{"formula": "pristine m-ZrO2(-111)", "case": "ordered monolayer of the carboxylic acid C3H6O2 (R-COOH → RCOO* + H*, R = ethyl, H* on a surface anion)", "xc": "optB88-vdW on rev-vdW-DF2 geometries", "remark": "this kind of calculation missed its lab check", "packing density with the lower energy per molecule (2.25 vs. 4.51) [molecules/nm²]": 2.25}
{"formula": "pristine m-HfO2(-111)", "case": "ordered monolayer of the thiol C10H5F17S (R-SH → RS* + H*, R = 1H,1H,2H,2H-perfluorodecyl, H* on a surface anion)", "xc": "optB88-vdW on rev-vdW-DF2 geometries", "remark": "this kind of calculation missed its lab check; at one density or more, protons moved, so the layer isn't quite the equation's product", "packing density with the lower energy per molecule (2.29 vs. 3.44) [molecules/nm²]": 2.29}
{"formula": "bare W(110) substrate", "case": "ordered monolayer of the phosphonic acid C12H24F3O3P (R-PO(OH)2 → RPO3H* + ½ H2, R = 12,12,12-trifluorododecyl)", "xc": "BEEF-vdW on rev-vdW-DF2 geometries", "remark": "this kind of calculation missed its lab check", "packing density with the lowest energy per molecule among 3.54, 4.04 and 4.72 [molecules/nm²]": 3.54}
{"formula": "bare Ta(110) substrate", "case": "ordered monolayer of the phosphonic acid C12H27O3P (R-PO(OH)2 → RPO3* + H2, R = dodecyl)", "xc": "BEEF-vdW on rev-vdW-DF2 geometries", "remark": "this kind of calculation missed its lab check", "packing density with the lowest energy per molecule among 3.72, 4.35 and 5.21 [molecules/nm²]": 3.72}
{"formula": "bare Ru(0001)", "case": "ordered monolayer of the carboxylic acid C13H23F3O2 (R-COOH → RCOO* + ½ H2, R = 12,12,12-trifluorododecyl)", "xc": "rev-vdW-DF2", "remark": "this kind of calculation missed its lab check", "packing density with the lowest energy per molecule among 3.17, 3.97 and 4.54 [molecules/nm²]": 4.54}
{"formula": "bare Cu(111)", "case": "ordered monolayer of the phosphonic acid C12H11O3P (R-PO(OH)2 → RPO3H* + ½ H2, R = biphenyl-4-yl)", "xc": "rev-vdW-DF2", "remark": "this kind of calculation missed its lab check", "packing density with the lowest energy per molecule among 3.64, 4.55 and 5.21 [molecules/nm²]": 3.64}
{"formula": "pristine (0001) face of the α polymorph of Al2O3", "case": "ordered monolayer of the thiol C8H18S (R-SH → RS* + H*, R = octyl, H* on a surface anion)", "xc": "rev-vdW-DF2", "remark": "this kind of calculation missed its lab check", "packing density with the lowest energy per molecule among 2.56, 3.41 and 5.11 [molecules/nm²]": 2.56}
{"formula": "bare anatase TiO2(101) slab", "case": "ordered monolayer of the phosphonic acid C11H25O3P (R-PO(OH)2 → RPO3H* + H*, R = undecyl, H* on a surface anion)", "xc": "r2SCAN+rVV10 on rev-vdW-DF2 geometries", "remark": "this kind of calculation missed its lab check; at one density or more, protons moved, so the layer isn't quite the equation's product", "packing density with the lowest energy per molecule among 2.58, 3.45 and 5.17 [molecules/nm²]": 2.58}
{"formula": "bare Mo(110) substrate", "case": "ordered monolayer of the thiol C18H38S (R-SH → RS* + ½ H2, R = octadecyl)", "xc": "r2SCAN+rVV10 on rev-vdW-DF2 geometries", "remark": "this kind of calculation missed its lab check", "packing density with the lowest energy per molecule among 3.58, 4.09 and 4.77 [molecules/nm²]": 3.58}
{"formula": "bare Co(0001) substrate", "case": "ordered monolayer of the phosphonic acid C4H11O3P (R-PO(OH)2 → RPO3H* + ½ H2, R = butyl)", "xc": "r2SCAN+rVV10 on rev-vdW-DF2 geometries", "remark": "this kind of calculation missed its lab check", "packing density with the lowest energy per molecule among 3.17, 3.81 and 4.76 [molecules/nm²]": 4.76}
{"formula": "bare monoclinic WO3(001)", "case": "ordered monolayer of the thiol C2H6S (R-SH → RS* + H*, R = ethyl, H* on a surface anion)", "xc": "optB88-vdW on rev-vdW-DF2 geometries", "remark": "this kind of calculation missed its lab check; at one density or more, protons moved, so the layer isn't quite the equation's product", "packing density with the lower energy per molecule (1.84 vs. 3.69) [molecules/nm²]": 3.69}
{"formula": "α-cristobalite SiO2(101) surface with 4.9 single silanol groups per nm²", "case": "ordered monolayer of the silanetriol C2H8O3Si (O-H* + R-Si(OH)3 → O-Si(OH)2R* + H2O, R = ethyl)", "xc": "r2SCAN+rVV10 on rev-vdW-DF2 geometries", "remark": "this kind of calculation missed its lab check; the silanes aren't cross-linked", "packing density with the lower energy per molecule (2.45 vs. 4.9) [molecules/nm²]": 2.45}